Computed values

formula, symmetry, case, method, remark, result
Ti2NbIn(110), Fm-3m, 11.6 Å film, r²SCAN, -, DOS within ~0.2 eV of EF 1.050 states/eV per atom
TiCoAl2, R-3m, "(11-20) surface, 8.3 Å film", WC, -, DOS within ~0.2 eV of EF 1.036 states/eV per atom; spin polarization near EF -19.03 %; largest local magnetic moment (spin contribution) 1.135 μB
La3Co(001), Pnma, 13.0 Å film, GGA-PBEsol, -, DOS within ~0.2 eV of EF 1.198 states/eV per atom
RuIr3, P4/mmm, -, r²SCAN, -, DOS within ~0.2 eV of EF 0.874 states/eV per atom; ⟨vF⟩ 6.635 10⁵ m/s
Zr3Co2PtAl3(10-10), P-62m, 6.0 Å film, GGA-PBEsol, -, DOS within ~0.2 eV of EF 1.098 states/eV per atom
Y5NiAu4(101), P4/mmm, 6.9 Å film, HSE, -, DOS within ~0.2 eV of EF 0.525 states/eV per atom
LaSc5Zn4(101), P4/mmm, 9.8 Å film, vdW-DF3-opt2, -, DOS within ~0.2 eV of EF 1.323 states/eV per atom
Zr8Bi, I4/mmm, "(001) surface, 6.3 Å film", r²SCAN+SOC, -, DOS within ~0.2 eV of EF 1.204 states/eV per atom
ScNbC2(11-20), P63/mmc, 8.0 Å film, r²SCAN+rVV10, -, DOS within ~0.2 eV of EF 0.463 states/eV per atom
TaMo8(110), I4/mmm, 13.3 Å film, r²SCAN, -, DOS within ~0.2 eV of EF 0.709 states/eV per atom
Ni, Fm-3m, "(111) surface, 14.0 Å film", GGA-PBEsol, -, DOS within ~0.2 eV of EF 1.733 states/eV per atom; spin polarization near EF -80.61 %; largest local magnetic moment (spin contribution) 0.671 μB
HfB (hafnium monoboride), Cmcm, -, TASK, -, DOS within ~0.2 eV of EF 0.356 states/eV per atom; ⟨vF⟩ 6.039 10⁵ m/s
Sr2Au2Bi, -, "(110) film, about 14 Å thick (on the ordered crystal's own axes), with Ca for the outermost Sr", HISS, -, DOS within ~0.2 eV of EF 0.222 states/eV per atom
NiTe (nickel monotelluride), R3m, -, rVV10, -, DOS within ~0.2 eV of EF 0.739 states/eV per atom; ⟨vF⟩ 4.473 10⁵ m/s
TaNb2Ru5(100), Pbam, 13.5 Å film, r²SCAN+SOC, -, DOS within ~0.2 eV of EF 0.614 states/eV per atom
RuPt5(110), P4/mmm, 7.7 Å film, HSE, -, DOS within ~0.2 eV of EF 0.899 states/eV per atom
Ta3AsP2(11-20), P-6m2, 5.0 Å film, GGA-PBEsol, -, DOS within ~0.2 eV of EF 0.803 states/eV per atom
YCuSi(11-20), P63/mmc, 6.1 Å film, GGA-PBEsol, -, DOS within ~0.2 eV of EF 0.875 states/eV per atom
Ir5CuAl4, P4/mmm, "(110) surface, 4.2 Å film", r²SCAN, -, DOS within ~0.2 eV of EF 0.725 states/eV per atom
hexagonal zirconium(II) oxide, -, -, LDA, -, DOS within ~0.2 eV of EF 0.058 states/eV per atom
TaMoS3Se, Cm, -, HISS, -, DOS within ~0.2 eV of EF 0.308 states/eV per atom
YNi2CuGa4, R-3m, -, GGA-PBEsol, -, DOS within ~0.2 eV of EF 0.426 states/eV per atom; GH 42.43 GPa; VRH Young's modulus 113.1 GPa; elastic modulus C11 214.2 GPa; elastic modulus C12 96.38 GPa; elastic modulus C13 67.25 GPa
Ni2AuSn(101), I4/mmm, 4.4 Å film, GGA-PBEsol, doubtful, DOS within ~0.2 eV of EF 0.673 states/eV per atom
HfAlC2(110), P4/mmm, 11.3 Å film, optB88-vdW, -, DOS within ~0.2 eV of EF 0.594 states/eV per atom
AgMnSe2(11-20), P-3m1, 7.5 Å film, r²SCAN, -, DOS within ~0.2 eV of EF 0.511 states/eV per atom; spin polarization near EF 99.86 %; largest local magnetic moment (spin contribution) 4.165 μB
BaAu2InSn, -, "slab model of the (100) surface, about 9 Å thick, with Ag for the outermost Au", GGA-PBEsol, doubtful, DOS within ~0.2 eV of EF 0.461 states/eV per atom
Sr2Ir2Sn, C2/c, -, MS0, -, DOS within ~0.2 eV of EF 0.257 states/eV per atom
Rh4CoGa5, P4/mmm, -, GGA-PBEsol, -, DOS within ~0.2 eV of EF 0.346 states/eV per atom; spin polarization near EF 5.23 %; GH 80.85 GPa; VRH Young's modulus 214.8 GPa; elastic modulus C11 300.5 GPa; elastic modulus C12 164.1 GPa
inverse Heusler Fe2CoSi(110), F-43m, 7.8 Å film, r²SCAN+rVV10, doubtful, DOS within ~0.2 eV of EF 0.524 states/eV per atom; spin polarization near EF -38.28 %
Sc5IrPt4, P4/mmm, -, r²SCAN+SOC, -, DOS within ~0.2 eV of EF 0.526 states/eV per atom
Y3Co, Pnma, "(100) surface, 10.3 Å film", HSE, -, DOS within ~0.2 eV of EF 0.722 states/eV per atom
LaPd5Al2(100), I4/mmm, 8.3 Å film, HSE, -, DOS within ~0.2 eV of EF 0.405 states/eV per atom